At the r2SCAN's bands fitted to HSE06's (with spin-orbit coupling) level, Ba5In4Te4S7 in Imm2 shows a HSE06+SOC band gap of the bands used of 1.95 eV. According to r2SCAN's bands fitted to HSE06's (with spin-orbit coupling), BeZnSi$_2$P$_4$ in I$\bar{4}$2m (temperature: 600, bands: hse06, carriers: electrons, doping: 19) has a HSE06+SOC band gap of the bands used of 1.53 eV. According to r2SCAN's bands fitted to HSE06's (with spin-orbit coupling), ordered Mg$_{0.5}$Zn$_{0.5}$S in P$\bar{4}$m2 has a HSE06+SOC band gap of the bands used of 3.73 eV. At the r2SCAN's bands fitted to HSE06's (with spin-orbit coupling) level, Ge$_3$TeSe$_2$ in P3m1 shows a HSE06+SOC band gap of the bands used of 0.55 eV.